Computed values

beta-tin-type indium antimonide (1 0 0), 11.6 Å film
functional: r2SCAN+SOC
workfunction: 4.48 eV
expt.: InSb (F-43m): work function 4.62 eV

SrAu5 (P6/mmm), neutral Au vacancy (6-fold site), 36-atom cell
functional: DFT (r2SCAN)
N(E) within ~0.4 eV of E_F: 0.331 states/eV per atom

CdI4Pb (P2/m), nanosheet, 2 layers
functional: DFT-LDA
IP: 6.33 eV

FeNiPt2 (P4/mmm)
functional: DFT-LDA
net magnetization: 1.03 μB/atom

Cd2Mg3Te6Zn (P31m)
functional: TPSS
remark: doubtful: it includes the strain energy of another functional's geometry
energy relative to the composition-weighted average of MgZnTe2 and MgCdTe2 in their P3m1 forms: -3.377 meV atom⁻¹

vacancy-ordered double perovskite rubidium hexachlorotellurate, neutral native Cl interstitial (Cl_i), 36-atom cell, from the pure elements
functional: TPSS
remark: doubtful: it includes the strain energy of another functional's geometry
formation enthalpy: 1.23 eV

CHf3N2 (P-3m1), neutral C on the N site (CN), under +0.8% of biaxial strain in the (0001) plane ({111} on the underlying cubic axes), 24-atom cell, from the pure elements
functional: PET-OMAD-S (machine-learned potential)
formation enthalpy: 1.56 eV

galena (PbS) (Fm-3m), (001) surface, 12.0 Å film
functional: DFT (PBEsol)
remark: doubtful: it includes the strain energy of another functional's geometry
surface energy per unit area: 0.21 J m-2

AlCu (11-20) (R-3m), 5.6 Å film
functional: DFT (PBE)
N(E) within ~0.2 eV of E_F: 0.405 states/eV per atom

CdO5Zn4 (Cm)
functional: DFT (PBE)
mean nearest-neighbour (NN) distance of zinc for a coordination number of 4: 2.006 Å

trigonal selenium (P3221), Bi at a substitutional site (BiSe), 5.56% Bi
functional: r2SCAN+D3(BJ)
theoretical HOMO-LUMO gap: 0.000 eV

IrPdGe (P4/nmm)
functional: rVV10
N(E) within ~0.4 eV of E_F: 0.649 states/eV per atom

lead(II) bromide, nanosheet
functional: DFT (PBEsol)
theoretical max. energy gap near E_F: 2.617 eV
theoretical HOMO-LUMO gap: 2.617 eV

C4NbTa2Ti (11-20) (R3m), 4.7 Å film
functional: DFT (PBE)
surface energy per unit area: 3.45 J m-2

Al4CuMn (I422), neutral missing Cu atom (VCu), 24-atom cell
functional: DFT (PBE)
N(E) within ~0.4 eV of E_F: 0.442 states/eV per atom
spin polarization around the Fermi energy: 37.54 %
total magnetic moment per cell: 3.852 Bohr magnetons
largest local magnetic moment (spin contribution): 1.155 Bohr magnetons

C2Co6MgTi (P4/mmm), neutral Ti on the Mg site (TiMg), 40-atom cell
functional: DFT (PBEsol)
N(E) within ~0.4 eV of E_F: 0.610 states/eV per atom